Simulation summary

With DFT (PBEsol), we obtain for magnesium mercury zinc sulfide (MgHg₂Zn₂S₅) [Imm2] a lowest optical phonon at the zone centre (negative if imaginary) of 18.68 cm⁻¹.
With SevenNet-0 (machine-learned potential), we obtain for Ag₂CaGeS₄ [I222] a volume of 22.3 Å³ per atom.
With DFT (LDA), we obtain for potassium yttrium sulfide (KYS₂) [R3̄m] (under biaxial strain of +2% in the (112̄0) plane) (remark: without LO-TO splitting) a highest zone-center phonon of 270 cm⁻¹.
Calculations on Y₂NiZn intermetallic [Fm3̄m] with DFT (r2SCAN) yield a phonon-limited resistivity at 300 K of 29.6 μΩ cm.
Calculations on MgCdSc₈Zr₂ intermetallic [I4/mmm] (under biaxial strain of +0.8% in the (110) plane) with DFT (r2SCAN) yield a lowest optical phonon at the zone centre (negative if imaginary) of 70.71 cm⁻¹.
With PET-MAD-S 1.6+D3(BJ) (machine-learned potential), we obtain for Al₄Se₃S₃ [Cm] a formation energy of -1.14 eV per atom.
Calculations on ZrIrBi intermetallic [F4̄3m] (using the ZrIrSb cell parameters) with hybrid DFT (HSE06) yield a calculated band gap of 1.40 eV.
Calculations on potassium strontium arsenide (KSrAs) [F4̄3m] with SevenNet-l3i5 (machine-learned potential) (remark: without LO-TO splitting) yield a highest zone-center phonon of 137 cm⁻¹.
With hybrid DFT (HSE06), we obtain for RbCsGeF₄Br₂ [I4̄m2] a highest zone-centre vibration of the computed cell of 582.6 cm⁻¹ and an energy of mixing from Rb2GeF4Br2 and Cs2GeF4Br2 in the I4/mmm structure of 4.519 meV/atom.
Calculations on barium lutetium oxide (Ba₂Lu₂O₅) [P4/mmm] with vdW-DF-cx yield a volume of 17.0 Å³ per atom.
With DFT (PBEsol), we obtain for CdHgSe2 [R3m] (remark: doubtful) a mean lattice thermal conductivity at 300 K of 1.958 W/(m K), a lattice thermal conductivity along the c axis at 300 K of 1.789 W/(m K) and a mean lattice thermal conductivity at 300 K with a single isotope of each element of 1.973 W/(m K).
With r2SCAN+rVV10, we obtain for rubidium molybdenum fluoride (RbMoF₆) [R3̄] a magnetic moment of 0.12 μB per atom.